TiN(111), with a full layer of F in the places of the next N, reaction F* + HfCp(NMe2)3 → NMe2* + Hf(C5H5)F(NMe2)2 (HfCp(NMe2)3 = (cyclopentadienyl)tris(dimethylamido)hafnium), 0.93 nm² cell; r2SCAN+rVV10 (remark: a structure isn't fully relaxed; crowded by its periodic images); Bader net atomic charge of the reacting F at the saddle point: -0.81 e; Bader net atomic charge of the reacting Hf at the saddle point: 2.37 e; Bader net atomic charge of the reacting N at the saddle point: -1.14 e
a-HfO$_2$ with 6.7 F/nm², reaction F* + Hf(NMe2)4 → NMe2* + HfF(NMe2)3 (Hf(NMe2)4 = tetrakis(dimethylamido)hafnium), cell footprint 1.19 nm²; r2SCAN+rVV10 (remark: crowded by its periodic images; one patch of a glass that a learned potential made; the slab has a lower form); Bader net atomic charge of the reacting F at the saddle point: -0.78 e; Bader net atomic charge of the reacting N at the saddle point: -1.27 e
W(110) (clean surface), reaction WF6 → WF5* + F* at a full inhibitor layer of bis(dimethylamino)dimethylsilane (bound by SiMe2(NMe2)2 → SiC4H12N* + C2H6N*; 1.3 per nm²), less one molecule per cell,, cell footprint 1.48 nm²; r2SCAN+rVV10; Bader net atomic charge of the reacting F at the saddle point: -0.74 e
bare Mo(110), reaction MoF6 → MoF5* + F* at a full inhibitor layer of butanal (bound by butanal → C4H7O* + ½ H2; 5.9 per nm²), less one molecule per cell,, 1.54 nm² cell; r2SCAN+rVV10 (remark: other bonds change too; the inhibitors move aside, over an unknown barrier); Bader net atomic charge of the reacting F at the saddle point: -0.74 e